r2SCAN run on (100) orthorhombic Ta2O5 surface [Pmmn] finished: surface energy = 0.9 J/m2
r2SCAN run on (20-21) hexagonal Co3Ni surface [P63/mmc] finished: surface energy = 2.6 J/m2
r2SCAN+rVV10 run on Zn2Sn2As3P [C2], (010) surface finished: surface energy = 0.9 J/m2
r2SCAN run on Ta2NbOs [Fm-3m], (110) surface finished: surface energy = 2.8 J/m2